DFT results

At the r2SCAN level, monoclinic MnNbTi3 [C2/m, no. 12] shows a modulus of rigidity of 49.8 GPa, an E of 134 GPa, a lateral contraction ratio ν of 0.35, a theoretical density of 6.14 g/cm3, a bulk modulus −V(∂P/∂V) of 144 GPa and an elastic anisotropy index Aᵁ of 0.38.
According to r2SCAN+U, orthorhombic RuNpCu2O8 [Cmmm, no. 65] has a magnetic moment per atom of 0.08 μB per atom.
According to r2SCAN, monoclinic Mo4VTi [C2/m, no. 12] (remark: metallic, and in good metals electrons carry most of the heat) has a K/G of 2.40, a longitudinal sound velocity of 6.29 km/s, a transverse acoustic velocity of 3.26 km/s, a mean sound velocity vm of 3.65 km/s, a Debye temperature of 439 K and a κph,min of 1.2 W/(m K).
At the r2SCAN+rVV10 level, Ba2GeAsP [P21/m] shows an imaginary part of the interband dielectric function at 0.5 eV of 17, an imaginary part of the interband dielectric function at 0.75 eV of 21, an imaginary part of the interband dielectric function at 1 eV of 10, an imaginary part of the interband dielectric function at 1.25 eV of 6.0, an imaginary part of the interband dielectric function at 1.5 eV of 5.2 and an imaginary part of the interband dielectric function at 2 eV of 4.7.
According to r2SCAN, tetragonal Co4ScSb2 [P42/mnm, no. 136] has a plasma frequency of 2.44 eV, a root-mean-square Fermi velocity of 2.63 ×10⁵ m/s, a figure of merit ρ0λ of 27.8 ×10⁻¹⁶ Ω m², a plasma frequency along the direction where it is lowest of 1.76 eV, a largest principal value of ωp of 3.42 eV and a resistivity × MFP along the best axis of 14.7 ×10⁻¹⁶ Ω m².
According to r2SCAN+rVV10, monoclinic N2S3Cl2 [P21, no. 4] has a volume of 21.0 Å3/atom.
At the r2SCAN level, tetragonal InPd4Ba2Ge3 [P-4m2, no. 115] shows an unscreened Drude plasma energy of 4.10 eV, an unscreened plasma energy (minimum over polarisation directions) of 3.14 eV, an energy of the lowest plasmon mode of 11.86 eV, a quasi-static Q_LSPR (−ε1/ε2) at 633 nm of 0.73, a solar absorptance of an opaque sample of 36 % and a visible light transmittance of a 10 nm film of 41 %.
According to r2SCAN, cubic SnPdAs [F-43m, no. 216] has a L* value of 80, a CIELAB a* of 4, a CIELAB b* of -1 and a C* (CIELAB color) of 4.